Within PBE0-D3(BJ), the gas-phase reaction CoCp(CO)(OH2) → CoCp(OH2) + CO (remark: this method missed its lab check; a ground state's spin is unsure) is found to have a bond dissociation enthalpy at 298 K of 151.8 kJ/mol and a reaction entropy at 298 K and 1 bar of 149 J/(mol K).
the gas-phase reaction SeMe(OMe) → SeMe + OMe was studied in r²SCAN-D4//PBE0-D3(BJ) (remark: not checked against measurements), where its bond dissociation enthalpy at 298 K equals 201.5 kJ/mol.
Within r²SCAN-D4//PBE0-D3(BJ), the gas-phase reaction SiCl3(NEtMe) → SiCl3 + NEtMe (remark: not checked against measurements) is found to have a bond dissociation enthalpy at 298 K of 366.1 kJ/mol.
Within PBE0-D3(BJ), the gas-phase reaction SiF2 → SiF + F is found to have a bond dissociation enthalpy at 298 K of 621.4 kJ/mol and a reaction entropy at 298 K and 1 bar of 128 J/(mol K).
Within ωB97M(2)//PBE0-D3(BJ), the gas-phase reaction NiCl2(cod) → NiCl2 + cod (cod: 1,5-cyclooctadiene) (remark: not checked against measurements; a ground state's spin is unsure) is found to have a bond dissociation enthalpy at 298 K of 133.0 kJ/mol.
the gas-phase reaction Zn(GeH3)Cl → ZnCl + GeH3 was studied in ωB97M-V//PBE0-D3(BJ), where its bond dissociation enthalpy at 298 K equals 287.3 kJ/mol, its Gibbs energy of reaction at 298 K and 1 bar equals 242 kJ/mol, its Gibbs energy of reaction at 500 K and 1 bar equals 209 kJ/mol and its Gibbs energy of reaction at 700 K and 1 bar equals 178 kJ/mol.
the gas-phase reaction MoO2(NEtMe)2 → MoO2(NEtMe) + NEtMe was studied in CCSD(T)//PBE0-D3(BJ) (remark: not checked against measurements), where its bond dissociation enthalpy at 298 K equals 327.2 kJ/mol.
the gas-phase reaction Sn(tBu)Cl3 → SnCl3 + tBu was studied in ωB97M-V//PBE0-D3(BJ), where its bond dissociation enthalpy at 298 K equals 256.9 kJ/mol, its Gibbs energy of reaction at 298 K and 1 bar equals 196 kJ/mol, its Gibbs energy of reaction at 500 K and 1 bar equals 153 kJ/mol and its Gibbs energy of reaction at 700 K and 1 bar equals 111 kJ/mol.
the gas-phase reaction ZnH(NEt2) → Zn(NEt2) + H was studied in r²SCAN-D4//PBE0-D3(BJ), where its bond dissociation enthalpy at 298 K equals 336.2 kJ/mol.
Within ωB97M-V//PBE0-D3(BJ), the gas-phase reaction BH2(OSiMe3) → BH2 + OSiMe3 (remark: not checked against measurements) is found to have a bond dissociation enthalpy at 298 K of 641.0 kJ/mol, a Gibbs energy of reaction at 298 K and 1 bar of 593 kJ/mol, a Gibbs energy of reaction at 500 K and 1 bar of 558 kJ/mol and a Gibbs energy of reaction at 700 K and 1 bar of 524 kJ/mol.
Within r²SCAN-D4//PBE0-D3(BJ), the gas-phase reaction AuMe(C2Me2) → AuMe + butyne (C2Me2: 2-butyne, butyne: 2-butyne) (remark: this method missed its lab check) is found to have a bond dissociation enthalpy at 298 K of 124.3 kJ/mol.
Within r²SCAN-D4//PBE0-D3(BJ), the gas-phase reaction SbCl2I → SbCl2 + I is found to have a bond dissociation enthalpy at 298 K of 209.9 kJ/mol.
Within PBE0-D3(BJ), the gas-phase reaction ScCp2F → ScCp2 + F (remark: not checked against measurements) is found to have a bond dissociation enthalpy at 298 K of 603.7 kJ/mol and a reaction entropy at 298 K and 1 bar of 143 J/(mol K).
Within r²SCAN-D4//PBE0-D3(BJ), the gas-phase reaction ZnH(hmds) → ZnH + hmds (hmds: bis(trimethylsilyl)amido) (remark: not checked against measurements) is found to have a bond dissociation enthalpy at 298 K of 374.6 kJ/mol.
the gas-phase reaction Cu(hfac) → Cu + hfac (hfac: hexafluoroacetylacetonato) was studied in ωB97M-V//PBE0-D3(BJ) in PySCF (remark: not checked against measurements), where its bond dissociation enthalpy at 298 K equals 369.4 kJ/mol.
the gas-phase reaction BMe2(acac) → BMe(acac) + Me (acac: acetylacetonato) was studied in ωB97M(2)//PBE0-D3(BJ) (remark: not checked against measurements), where its bond dissociation enthalpy at 298 K equals 236.3 kJ/mol.
the gas-phase reaction GaCl3(OH2) → GaCl3 + H2O was studied in ωB97M(2)//PBE0-D3(BJ) (remark: this method missed its lab check), where its bond dissociation enthalpy at 298 K equals 78.6 kJ/mol.
Within CCSD(T)//PBE0-D3(BJ), the gas-phase reaction InH2F → InHF + H (remark: not checked against measurements) is found to have a bond dissociation enthalpy at 298 K of 291.5 kJ/mol.
the gas-phase reaction SnMe(NH2)3 → Sn(NH2)3 + Me was studied in CCSD(T)//PBE0-D3(BJ), where its bond dissociation enthalpy at 298 K equals 276.7 kJ/mol.
the gas-phase reaction SbFCl2 → SbCl2 + F was studied in CCSD(T)//PBE0-D3(BJ), where its bond dissociation enthalpy at 298 K equals 446.0 kJ/mol.
the gas-phase reaction VCl → V + Cl was studied in PBE0-D3(BJ) (remark: a ground state's spin is unsure), where its bond dissociation enthalpy at 298 K equals 457.5 kJ/mol and its reaction entropy at 298 K and 1 bar equals 92 J/(mol K).
Within ωB97M(2)//PBE0-D3(BJ), the gas-phase reaction Si(OH)3 → Si(OH)2 + OH (remark: not checked against measurements) is found to have a bond dissociation enthalpy at 298 K of 322.1 kJ/mol.
Within ωB97M-V//PBE0-D3(BJ), the gas-phase reaction As(NMe2)3 → As(NMe2)2 + NMe2 (remark: not checked against measurements) is found to have a bond dissociation enthalpy at 298 K of 239.6 kJ/mol, a Gibbs energy of reaction at 298 K and 1 bar of 177 kJ/mol, a Gibbs energy of reaction at 500 K and 1 bar of 135 kJ/mol and a Gibbs energy of reaction at 700 K and 1 bar of 94 kJ/mol.
the gas-phase reaction PtBr4 → PtBr3 + Br was studied in r²SCAN-D4//PBE0-D3(BJ) (remark: not checked against measurements; the functionals disagree widely; a ground state's spin is unsure), where its bond dissociation enthalpy at 298 K equals 184.3 kJ/mol.